DFT results

Q: What does GGA-PBE give for In4BP5 (Cm) (+2% biaxial strain in the (001) plane, other dimensions held)?
A: The CBM effective mass is 0.27 m₀.

Task: estimate the MS2 result for Pb2TiSnO6 (Amm2) (+4.5% shear strain between [001] and [010]).
Answer: CBM effective mass 0.39 m₀

Task: estimate the PW91 result for Ga2AlN3 (P3m1) (+3% uniaxial strain along [11-20]).
Answer: CBM effective mass 0.18 m₀

Q: What does GGA-PBEsol give for Ca2TiPtO6 (C2/m) (+1% biaxial strain in the (010) plane, other dimensions held)?
A: The CBM effective mass is 0.83 m₀.

Task: estimate the GLLB-SC result for ordered Ga0.25Al0.75P0.75As0.25 (Cm) (+1% biaxial strain in the (001) plane).
Answer: CBM effective mass 0.40 m₀

Q: What does LDA give for MgSnO2 (P4mm)?
A: The CBM effective mass is 0.55 m₀.

Task: estimate the r²SCAN result for GaAl2PAs2 (Cm) (-2.25% biaxial strain in the (001) plane).
Answer: CBM effective mass 0.34 m₀

Task: estimate the GGA-PBEsol result for ordered Sn0.25Ge0.5Si0.25O2 (P2).
Answer: CBM effective mass 0.22 m₀

Q: What does r2SCAN+D3(BJ) give for Bi5Sb3Se12 (Pm) (+5.4% shear strain between [100] and [010])?
A: The CBM effective mass is 0.35 m₀.

Q: What does GGA-PBE give for GeHfO4 (P-6m2)?
A: The CBM effective mass is 0.77 m₀.

Q: What does GGA-PBE give for ordered Mg0.5Cd0.5Te (P3m1)?
A: The CBM effective mass is 0.11 m₀.

Q: What does mBJ give for rhombohedral In2O3 (+3% uniaxial strain along [0001])?
A: The CBM effective mass is 0.28 m₀.
Experimentally, unstrained In2O3 (cubic, Ia-3) has an electron mass of 0.3 m_e.

Task: estimate the LDA result for HfPtS4 (P2/m).
Answer: CBM effective mass 0.43 m₀

Q: What does GGA-PBE give for InVO4 (Cmmm)?
A: The CBM effective mass is 0.82 m₀.

Task: estimate the GGA-PBEsol result for ordered Sn0.25Ge0.25Si0.5O2 (Pmmm) (+0.5% uniaxial strain along [010]).
Answer: CBM effective mass 0.29 m₀

Task: estimate the GGA-PBEsol result for ordered Ge2.5Si0.5N4 (F-43m) (-3% biaxial strain in the (001) plane, other dimensions held).
Answer: CBM effective mass 0.35 m₀

Task: estimate the GFN1-xTB (tight binding) result for ordered Ge0.5Si0.5C (P-4m2) (-0.75% biaxial strain in the (001) plane).
Answer: CBM effective mass 0.38 m₀

Task: estimate the GGA-PBEsol result for TaO2H (P4/mmm).
Answer: CBM effective mass 0.44 m₀

Q: What does mBJ give for ordered AgTa0.5Nb0.5O3 (R-3) (+2% uniaxial strain along [0001])?
A: The CBM effective mass is 0.60 m₀.

Q: What does PW91 give for Cd3In2GeO8 (Cm)?
A: The CBM effective mass is 0.12 m₀.

Task: estimate the GGA-PBE result for Rb3NbO8 (I-42m) (on the lattice of K3NbO8).
Answer: CBM effective mass 2.21 m₀

Q: What does GGA-PBE give for marcasite FeS2 (Pnnm) (-1% biaxial strain in the (001) plane)?
A: The CBM effective mass is 1.48 m₀.

Task: estimate the PBE+D3(BJ) result for demicheleite-(Cl) (BiSCl) (Pnma).
Answer: CBM effective mass 0.79 m₀

Q: What does GGA-PBE give for In2GeSiO7 (Pm)?
A: The CBM effective mass is 0.27 m₀.